First-principles data

crystal & system & method & remark & result \\
\hline
the reaction Si3H8* → SiH3SiH2SiH2* + H* on Si-terminated NbSi2(10-12) & - & rev-vdW-DF2 & not checked against measurements & reaction energy (each species adsorbed separately) -0.78 eV \\
intermediate of the gas-phase ligand exchange Hf(N(CH3)2)4 + AlH3 → HfH(N(CH3)2)3 + AlH2(N(CH3)2) & singlet, with both the old and the new bonds & ωB97X-D3(BJ) & - & entropy at 298 K and 1 bar relative to the separated reactants -174.1 J/(mol K); Hf-Al distance (additional bond between the two reactants) 3.00 Å; Hf-Al Mayer bond order (additional bond between the two reactants) 0.23; total Hirshfeld charge on the first reactant's atoms 0.17 e \\
unsupported (101) nanosheet comprising 12 cationic layers of m-Hf$_{0.5}$Zr$_{0.5}$O$_2$ (P21/c) & Hf and Zr in alternate planes, bare & r2SCAN+rVV10 & not checked against measurements & surface stress along the cell's 5.21 Å edge (positive if tensile) 1.24 N/m; surface stress perpendicular to the cell's 5.21 Å edge (positive if tensile) -0.83 N/m; magnitude of the shear surface stress along the cell's 5.21 Å edge 0.01 N/m \\
gaseous SiHFCl2 & name: dichlorofluorosilane & r2SCAN-D4//ωB97X-D3(BJ) & - & adiabatic ionization energy 11.31 eV \\